{"compound": "H₄SnNCl₃", "space_group": "R3", "method": "HSE06+D3", "lowest optical phonon at the zone centre (negative if imaginary) [cm⁻¹]": 49.02}
{"compound": "LaPdCuZn", "space_group": "R3m", "method": "MS2", "density of states within about 0.2 eV of the Fermi level [states/eV per atom]": 0.616, "mean Fermi velocity [10⁵ m/s]": 4.921}
{"compound": "SnGeSiO₆", "space_group": "P312", "system": "-3% equibiaxial strain in (0001)", "method": "r²SCAN", "strain normal to the (0001) plane [%]": 2.453}
{"compound": "AuAsCO", "space_group": "P2₁/m", "method": "DFT-LDA", "lowest optical phonon at the zone centre (negative if imaginary) [cm⁻¹]": 34.38}
{"compound": "AlPSSe₃", "space_group": "P1", "method": "MACE-MPA-0+D3(BJ) (machine-learned potential)", "formation energy [eV per atom]": -0.43}
{"compound": "Hf₂ZrAgN", "space_group": "P4/mmm", "method": "HSE", "volume [Å³ per atom]": 17.3}
{"compound": "LT-TiPtGe", "system": "under biaxial strain of +3% in the (110) plane, other dimensions fixed", "method": "GW (G₀W₀@PBE)", "theoretical smallest direct gap [eV]": 1.865}
{"compound": "Pt₂NiPdSi₂", "space_group": "P-4m2", "method": "HSE", "density of states within about 0.4 eV of the Fermi level [states/eV per atom]": 0.095, "highest zone-centre vibration of the computed cell [cm⁻¹]": 471.0}